According to r²SCAN+rVV10, TiN(100) on TiO2(100) [P42/mnm] has a minimum interfacial distance of 2.01 angstrom and an interfacial dipole of -2.62 eV.
At the r²SCAN+rVV10 with HSE06 band edges level, a film of cubic CdS(110) on orthorhombic perovskite BaTiO3(010) shows a valence-band offset (film minus the substrate) of 1.35 eV and a conduction-band offset (film minus the substrate) of -0.0582 eV.
At the r²SCAN level, W on a SiGe(110) substrate shows an interfacial energy γ of 1.55 J m⁻².
At the r²SCAN+rVV10 with HSE06 band edges level, F-43m ZnS(100) on Fd-3m MgIn2S4(100) shows a valence-band offset (film minus the substrate) of 0.0960 eV and a conduction-band offset (film minus the substrate) of 0.773 eV.
According to r²SCAN+rVV10 with HSE06 band edges, a film of GaAsO4(0001) on MoSe2(0001) has a valence-band offset (film minus the substrate) of -3.15 eV and a conduction-band offset (film minus the substrate) of 0.762 eV.
At the r²SCAN+rVV10 with HSE06 band edges level, a vertical TeO2/TiNBr heterostructure of monolayers (remark: this method failed a lab check: barrier for holes) shows a valence-band offset (bottom layer minus the top layer) of -0.331 eV.
At the r²SCAN+rVV10 with HSE06 band edges level, a film of BeF2(10-10) on ScAlN2(110) [wurtzite (10-10)] shows a valence-band offset (film minus the substrate) of -4.99 eV and a conduction-band offset (film minus the substrate) of 1.87 eV.
At the r²SCAN+rVV10 level, MgB2(10-11) on CaO(100) shows a minimum interfacial distance of 1.50 angstrom and an interfacial dipole of 1.75 eV.
According to r²SCAN+rVV10 with HSE06 band edges, Zr3Al3C5(0001)/BAs(111)B (remark: this method failed a lab check: a barrier's change between two metals on one substrate) has an electron Schottky barrier of 1.53 eV and a hole Schottky barrier of 0.229 eV.
According to r²SCAN+rVV10 with HSE06 band edges, monolayer phosphorene on W(111) (remark: the sheet didn't stay whole; this method failed a lab check: a barrier's change between two contacts, against spectra) has an electron Schottky barrier of 0.844 eV and a hole Schottky barrier of 0.673 eV.
According to r²SCAN+rVV10, ScSi(010) on Zr2Se(110), fit 2 has a work of separation W_sep of 2.34 J m⁻², a minimum interfacial distance of 2.62 angstrom and a contact potential difference of -0.857 eV.
According to r²SCAN+rVV10, SrS(100) on cubic PbTiO3(100) has a work of separation W_sep of 0.741 J m⁻², a minimum interfacial distance of 2.48 angstrom and an interfacial dipole of -0.457 eV.
According to r²SCAN+rVV10, TiSi2(001) [Fddd] on SrSnO3(010) has a minimum interfacial distance of 1.71 angstrom and an interfacial dipole of 0.149 eV.
At the r²SCAN+rVV10 with HSE06 band edges level, a vertical PdS2/MoSe2 heterostructure of monolayers shows a conduction-band offset (top layer minus the bottom layer) of -0.178 eV.
At the r²SCAN+rVV10 level, CdSnP2(101) on CdGeAs2(101), fit 2 shows a work of separation W_sep of 1.55 J m⁻², a minimum interfacial distance of 2.33 angstrom and an interfacial dipole of 0.0206 eV.
At the r²SCAN+rVV10 level, Sn(101) on MgO(100) shows a minimum interfacial distance of 3.08 angstrom and an interfacial dipole of 0.676 eV.
At the r²SCAN+rVV10 with HSE06 band edges level, YGe(010)/MgBr2(0001) (remark: this method failed a lab check: a barrier's change between two metals on one substrate) shows an electron Schottky barrier of -0.109 eV and a hole Schottky barrier of 5.57 eV.
At the r²SCAN+rVV10 with HSE06 band edges level, Ti(10-11)/tetragonal PbTiO3(100) (remark: this method failed a lab check: a barrier's change between two metals on one substrate) shows an electron Schottky barrier of 0.157 eV and a hole Schottky barrier of 2.70 eV.
According to derived from HSE06 and from an estimate of the branch point (r²SCAN), Bi2GeO5 [Cmc21] has a shifted CNL position E_CNL − EC of -1.480 eV.
According to r²SCAN+rVV10 with HSE06 band edges, fcc Co(100)/AlN(10-10) (remark: this method failed a lab check: a barrier's change between two metals on one substrate) has an electron Schottky barrier of 2.91 eV and a hole Schottky barrier of 2.74 eV.
According to GGA-PBEsol, ZnGaHfN3 (zinc gallium hafnium nitride) [Cc] has a compression modulus of 163 GPa.
At the r²SCAN+rVV10 with HSE06 band edges level, Pb(111)/SrS(100) (remark: this method failed a lab check: a barrier's change between two metals on one substrate) shows an electron Schottky barrier of 1.03 eV and a hole Schottky barrier of 2.38 eV.
At the r²SCAN+rVV10 level, ordered Hg0.5Cd0.5S [Pna21] shows a net spin moment of 0.00 Bohr magnetons per atom.
At the r²SCAN+rVV10 with HSE06 band edges level, I41/a SrWO4(001) on Pca21 Bi2MoO6(100) shows a valence-band offset (film minus the substrate) of -0.710 eV and a conduction-band offset (film minus the substrate) of 2.19 eV.